Computed values

At the PBEsol on r2SCAN geometries level, the recoil ejection of OH from the surface of non-crystalline HfO$_{2}$ carrying OH at 6.7 nm⁻² (surface-normal impulse toward the vacuum on all of OH, linked to the slab by 2 O–Hf bonds, its O located 1.41 Å below the uppermost atom, 1.19 nm² cell at 0 K) (remark: not checked against measurements; a learned potential made the glass) shows a ΔE for removal of neutral OH to infinity (all atoms frozen) of 6.65 eV.

At the RPBE on r2SCAN geometries level, the recoil ejection of SiF from the surface of Si(110) with an on-top H monolayer (one per top Si) in which F replaces H at an areal density of 2.4 nm⁻² (center-of-mass impulse on SiF along the outward normal, with its Si atom 1.31 Å below the highest atom and 3 Si-Si bonds to the substrate, cell area 1.25 nm², T = 0 K) (remark: the same calculation in r2SCAN missed its lab check on differences between elements' cohesive energies) shows a ΔE for removal of neutral SiF to infinity (all atoms frozen) of 5.80 eV.

At the PBEsol on r2SCAN geometries level, the recoil ejection of Br from the surface of pristine Al(110) after an uptake of 1.1 Br atoms nm⁻² (topmost Br, bonded to 1 surface Al atom, initial velocity along the outward normal, 0.90 nm² supercell, T = 0 K) (remark: the same calculation in r2SCAN missed its lab check on differences between elements' cohesive energies) shows an energy cost of removing a neutral bromine atom with all atomic positions fixed of 3.45 eV.

At the r2SCAN+rVV10 on r2SCAN geometries level, the recoil ejection of MoCl2 from the surface of pristine Mo(110) after an uptake of 7.2 Cl atoms nm⁻² (kick along the outward normal to the group MoCl2 as a whole with ligands that it shared with its neighbours, which has 10 Mo-Mo and 4 Cl-Mo bonds to the surface and whose Mo lies 1.90 Å below the highest atom, 0.84 nm² cell at 0 K) (remark: the same calculation in r2SCAN missed its lab check on differences between elements' cohesive energies) shows a ΔE for removal of neutral MoCl$_{2}$ to infinity (all atoms frozen) of 11.04 eV.

According to HSE06 on r2SCAN geometries, the recoil ejection of GaBr from the surface of reconstructed OH-terminated amorphous InGaZnO$_{4}$ after substitution of OH by Br at an areal density of 5.2 nm⁻² (kick along the outward normal to the group GaBr as a whole with ligands that it shared with its neighbours, which has 4 Ga-O and 1 Br-In bonds to the surface and whose Ga lies 2.33 Å below the highest atom, 1.16 nm² cell at 0 K) (remark: not checked against measurements; a learned potential made the glass) has a ΔE for removal of neutral GaBr to infinity (all atoms frozen) of 9.52 eV.

According to r2SCAN+rVV10 on r2SCAN geometries, the recoil ejection of O from the surface of pristine Cu(111) after an uptake of 13.7 O atoms nm⁻² (outermost surface O, 3-fold coordinated to Cu, kicked straight out along the normal, lateral cell area 0.66 nm², 0 K) (remark: the same calculation in r2SCAN missed its lab check on differences between elements' cohesive energies) has an energy cost of removing a neutral oxygen atom with all atomic positions fixed of 6.65 eV.

At the RPBE on r2SCAN geometries level, the recoil ejection of AlF from the surface of reconstructed OH-terminated amorphous Al$_{2}$O$_{3}$ after substitution of OH by F at an areal density of 5.4 nm⁻² (outward kick normal to the surface on all of AlF including shared ligands, 3 Al-O and 1 F-Al bonds to the surface, Al 2.24 Å below the highest atom, A = 1.11 nm², T = 0 K) (remark: not checked against measurements; a learned potential made the glass) shows a ΔE for removal of neutral AlF to infinity (all atoms frozen) of 9.51 eV.

According to RPBE on r2SCAN geometries, the recoil ejection of Si(OH) from the surface of OH/H-terminated Si$_{0.5}$Ge$_{0.5}$(100), OH on dimer Si and H on dimer Ge, on alternate sides of the row (outward-normal kick to the whole Si(OH) group, 2 Si-Si and 1 Si-Ge bonds to the surface, Si 2.18 Å below the highest atom, 1.22 nm² cell, 0 K) (remark: not checked against measurements) has a ΔE for removal of neutral Si(OH) to infinity (all atoms frozen) of 5.32 eV.

At the PBEsol on r2SCAN geometries level, the recoil ejection of SiCl3 from the surface of (0001) face of α-quartz SiO$_{2}$, 9.7 geminal silanols per nm², modified by replacing OH with Cl (9.7 per nm²) (whole SiCl$_{3}$ group kicked along the outward surface normal, 1 Si–O bond to the surface, group's Si atom 1.94 Å below the topmost atom, 1.44 nm² cell, 0 K) (remark: not checked against measurements) shows a ΔE for removal of neutral SiCl$_{3}$ to infinity (all atoms frozen) of 5.40 eV.